indium zinc oxide (amorphous, 1 In per 5 Zn), Zn atom (with a share of the trapped electrons; neighbours O at 2.00, 2.04 and 2.07 Å; nearest metal Zn at 2.82 Å; 1.68 Å from the defect) at an O vacancy (charge 0; the missing O was bonded to 4 Zn; nearest metals Zn at 1.7 Å, Zn at 1.8 Å, Zn at 1.9 Å, Zn at 2.1 Å and Zn at 3.2 Å) by r2SCAN meta-GGA (remark: such values missed their lab check; a learned potential made the glass; it may ionize in a larger cell; the sign means little, as η is near 1) => C_Q (e²qQ/h) of ⁶⁷Zn 18.3 MHz, EFG tensor asymmetry 0.94
gallium zinc oxide (amorphous, 2 Ga per 1 Zn), Zn atom (bonded to 4 O; 3.73 Å from the defect) at interstitial H (charge -1; as H on metal; nearest metals Ga at 1.6 Å, Zn at 1.8 Å, Zn at 3.0 Å, Ga at 3.4 Å and Ga at 3.4 Å) by r2SCAN meta-GGA (remark: such values missed their lab check; a learned potential made the glass; usually not the lowest form at this charge) => C_Q (e²qQ/h) of ⁶⁷Zn 15.3 MHz, EFG tensor asymmetry 0.37
indium zinc oxide (amorphous, 5 In per 1 Zn), Zn atom (bonded to 5 O; 3.65 Å from the defect) at interstitial H (charge -1; as H on metal; nearest metals In at 1.9 Å, In at 2.0 Å, Zn at 2.7 Å, In at 2.9 Å and In at 3.5 Å) by LAK on r²SCAN geometries (remark: such values missed their lab check; a learned potential made the glass; usually not the lowest form at this charge; includes a lasting rearrangement of the glass; the sign means little, as η is near 1) => C_Q (e²qQ/h) of ⁶⁷Zn 23.9 MHz
amorphous In-Ga-Zn-O (In:Ga:Zn = 1:3:6), Zn atom (bonded to 4 O; 3.97 Å from the defect) at interstitial H (charge -1; as a hydroxyl; nearest metals Ga at 2.5 Å, Zn at 2.7 Å, Ga at 2.8 Å, Zn at 2.9 Å and In at 2.9 Å) by LAK on r²SCAN geometries (remark: such values missed their lab check; a learned potential made the glass; metals trap two of the electrons, and in HSE06 such forms are almost never as stable as charge +1; includes a lasting rearrangement of the glass; the sign means little, as η is near 1) => C_Q (e²qQ/h) of ⁶⁷Zn -10.1 MHz
amorphous Ga-Zn oxide (Ga:Zn = 1:5), Zn atom (bonded to 4 O; 3.61 Å from the defect) at an O vacancy with one H 2.5 Å away (charge -1; as H on metal; the missing O was bonded to 1 Ga and 3 Zn; the metals nearest to the vacant site are Ga at 1.6 Å, Zn at 1.6 Å, Zn at 1.7 Å, Zn at 2.5 Å and Ga at 3.2 Å) by HSE06 on r²SCAN geometries (remark: such values missed their lab check; a learned potential made the glass; metals trap two of the electrons, and in HSE06 such forms are almost never as stable as charge +1) => C_Q (e²qQ/h) of ⁶⁷Zn -23.2 MHz
indium zinc oxide (amorphous, 2 In per 1 Zn), Zn atom (bonded to 4 O; 3.94 Å from the defect) at an O vacancy holding one H (charge +1; as H on metal; the missing O was bonded to 2 In and 1 Zn; nearest metals Zn at 1.8 Å, In at 2.1 Å, In at 2.6 Å, In at 3.7 Å and Zn at 3.8 Å) by r2SCAN meta-GGA (remark: such values missed their lab check; a learned potential made the glass; includes a lasting rearrangement of the glass) => C_Q (e²qQ/h) of ⁶⁷Zn 33.3 MHz, EFG tensor asymmetry 0.50
indium zinc oxide (amorphous, 1 In per 3 Zn), Zn atom (neighbours O at 1.94, 1.96 and 2.10 Å; H at 1.57 Å; nearest metal Zn at 2.82 Å; 1.57 Å from the defect) at an O vacancy with one H 4.1 Å away (charge -1; as H on metal; the missing O was bonded to 1 In and 3 Zn; the metals nearest to the vacant site are In at 1.4 Å, Zn at 1.8 Å, Zn at 2.1 Å, Zn at 2.7 Å and Zn at 3.3 Å) by HSE06 on r²SCAN geometries (remark: such values missed their lab check; a learned potential made the glass; it may ionize in a larger cell; metals trap two of the electrons, and in HSE06 such forms are almost never as stable as charge +1; the sign means little, as η is near 1) => C_Q (e²qQ/h) of ⁶⁷Zn -27.4 MHz, EFG tensor asymmetry 0.95
amorphous In-Ga-Zn oxide (In:Ga:Zn = 2:1:2), Zn atom (bonded to 4 O; 2.42 Å from the defect) at interstitial H (charge -1; as H on metal; nearest metals In at 1.8 Å, In at 2.0 Å, Zn at 2.4 Å, Zn at 2.7 Å and In at 3.2 Å) by r2SCAN meta-GGA (remark: such values missed their lab check; a learned potential made the glass; usually not the lowest form at this charge) => C_Q (e²qQ/h) of ⁶⁷Zn -16.4 MHz, EFG tensor asymmetry 0.73
amorphous In-Ga-Zn-O (In:Ga:Zn = 5:1:6), Zn atom (bonded to 4 O; 3.95 Å from the defect) at interstitial H (charge -1; as H on metal; nearest metals Zn at 1.6 Å, Zn at 1.7 Å, In at 3.1 Å, In at 3.4 Å and Zn at 3.4 Å) by LAK on r²SCAN geometries (remark: such values missed their lab check; a learned potential made the glass; usually not the lowest form at this charge; includes a lasting rearrangement of the glass) => C_Q (e²qQ/h) of ⁶⁷Zn -22.8 MHz
amorphous In-Ga-Zn-O (In:Ga:Zn = 1:1:4), Zn atom (bonded to 4 O; 3.79 Å from the defect) at interstitial H (charge +1; as a hydroxyl; nearest metals Zn at 2.3 Å, Ga at 2.4 Å, Zn at 2.5 Å, Ga at 2.6 Å and Zn at 3.1 Å) by LAK on r²SCAN geometries (remark: such values missed their lab check; a learned potential made the glass; includes a lasting rearrangement of the glass) => C_Q (e²qQ/h) of ⁶⁷Zn -20.3 MHz
gallium zinc oxide (amorphous, 1 Ga per 2 Zn), Zn atom (bonded to 3 O and 1 H; to 4 O without the defect; 1.68 Å from the defect) at interstitial H (charge -1; as H on metal; nearest metals Zn at 1.6 Å, Zn at 1.7 Å, Ga at 2.5 Å, Zn at 2.9 Å and Zn at 2.9 Å) by r2SCAN meta-GGA (remark: such values missed their lab check; a learned potential made the glass; usually not the lowest form at this charge; includes a lasting rearrangement of the glass) => C_Q (e²qQ/h) of ⁶⁷Zn 19.2 MHz, EFG tensor asymmetry 0.64
indium zinc oxide (amorphous, 1 In per 2 Zn), Zn atom (bonded to 4 O; 2.42 Å from the defect) at interstitial H (charge -1; as a hydroxyl; nearest metals Zn at 2.4 Å, Zn at 2.4 Å, Zn at 2.4 Å, Zn at 2.4 Å and In at 2.5 Å) by HSE06 on r²SCAN geometries (remark: such values missed their lab check; a learned potential made the glass; it may ionize in a larger cell; metals trap two of the electrons, and in HSE06 such forms are almost never as stable as charge +1) => C_Q (e²qQ/h) of ⁶⁷Zn 19.2 MHz
amorphous In-Ga-Zn-O (In:Ga:Zn = 3:1:1), Zn atom (bonded to 4 O; 3.57 Å from the defect) at an O vacancy (charge +2; the missing O was bonded to 3 In; nearest metals In at 2.2 Å, In at 2.5 Å, In at 3.1 Å, Ga at 3.5 Å and In at 3.5 Å) by LAK on r²SCAN geometries (remark: such values missed their lab check; a learned potential made the glass) => C_Q (e²qQ/h) of ⁶⁷Zn 24.6 MHz
melt-quenched amorphous InGaZnO4 (quench rate 3 K/ps), Zn atom (bonded to 4 O; 2.07 Å from the defect) at an O vacancy (charge +2; the missing O was bonded to 1 Ga and 2 Zn; nearest metals Zn at 2.1 Å, Ga at 2.1 Å, Zn at 2.9 Å, In at 2.9 Å and Ga at 3.1 Å) by r2SCAN meta-GGA (remark: such values missed their lab check; a learned potential made the glass; includes a lasting rearrangement of the glass) => C_Q (e²qQ/h) of ⁶⁷Zn 17.4 MHz, EFG tensor asymmetry 0.71
amorphous In-Ga-Zn-O (In:Ga:Zn = 2:3:1), Zn atom (neighbours O at 1.96, 2.03, 2.03 and 2.09 Å; nearest metal Zn at 2.71 Å; 3.99 Å from the defect) at an O vacancy (charge +2; the missing O was bonded to 1 In and 2 Ga; nearest metals In at 2.0 Å, Ga at 2.3 Å, Ga at 2.5 Å, Ga at 3.5 Å and Ga at 3.7 Å) by LAK on r²SCAN geometries (remark: such values missed their lab check; a learned potential made the glass; includes a lasting rearrangement of the glass) => C_Q (e²qQ/h) of ⁶⁷Zn -17.6 MHz, EFG tensor asymmetry 0.58
gallium zinc oxide (amorphous, 1 Ga per 1 Zn), Zn atom (bonded to 4 O at 1.93 to 2.11 Å), defect-free, quenched sample 7 by r2SCAN meta-GGA (remark: such values missed their lab check; a learned potential made the glass) => C_Q (e²qQ/h) of ⁶⁷Zn 38.8 MHz, EFG tensor asymmetry 0.29
amorphous In-Ga-Zn oxide (In:Ga:Zn = 2:1:3), Zn atom (bonded to 4 O and 1 H; to 4 O without the defect; 1.75 Å from the defect) at interstitial H (charge -1; as H on metal; nearest metals Zn at 1.5 Å, Zn at 1.8 Å, Zn at 1.9 Å, Zn at 2.9 Å and Zn at 3.4 Å) by HSE06 on r²SCAN geometries (remark: such values missed their lab check; a learned potential made the glass; usually not the lowest form at this charge; includes a lasting rearrangement of the glass) => C_Q (e²qQ/h) of ⁶⁷Zn 22.1 MHz
gallium zinc oxide (amorphous, 5 Ga per 1 Zn), Zn atom (bonded to 5 O; to 4 O without the defect; 2.51 Å from the defect) at interstitial H (charge -1; as a hydroxyl; nearest metals Ga at 2.4 Å, Zn at 2.5 Å, Zn at 2.5 Å, Ga at 2.6 Å and Ga at 2.7 Å) by HSE06 on r²SCAN geometries (remark: such values missed their lab check; a learned potential made the glass; metals trap two of the electrons; includes a lasting rearrangement of the glass) => C_Q (e²qQ/h) of ⁶⁷Zn -27.6 MHz
amorphous In-Ga-Zn-O (In:Ga:Zn = 1:4:1), Zn atom (bonded to 4 O at 1.93 to 2.15 Å), defect-free, quenched sample 3 by HSE06 on r²SCAN geometries (remark: such values missed their lab check; a learned potential made the glass) => C_Q (e²qQ/h) of ⁶⁷Zn 30.2 MHz
amorphous In-Zn oxide (In:Zn = 1:1), Zn atom (bonded to 4 O; 3.63 Å from the defect) at an O vacancy holding one H (charge +1; as H on metal; the missing O was bonded to 1 In and 2 Zn; nearest metals Zn at 1.7 Å, Zn at 1.9 Å, In at 2.2 Å, Zn at 3.3 Å and Zn at 3.5 Å) by r2SCAN meta-GGA (remark: such values missed their lab check; a learned potential made the glass) => C_Q (e²qQ/h) of ⁶⁷Zn -14.9 MHz, EFG tensor asymmetry 0.27
amorphous In-Ga-Zn oxide (In:Ga:Zn = 1:3:2), Zn atom (bonded to 4 O; 2.63 Å from the defect) at interstitial H (charge +1; as a hydroxyl; nearest metals Ga at 2.4 Å, Zn at 2.6 Å, In at 3.0 Å, Ga at 3.1 Å and Zn at 3.3 Å) by r2SCAN meta-GGA (remark: such values missed their lab check; a learned potential made the glass) => C_Q (e²qQ/h) of ⁶⁷Zn 14.5 MHz, EFG tensor asymmetry 0.47